formula & space group & functional & shortest Ag–In distance [Å] & shortest Ba–Ag distance [Å] \\
\hline
Ag3 Ba1 In1 & I4mm, No. 107 & DFT (r2SCAN) & 2.76 & 3.58 \\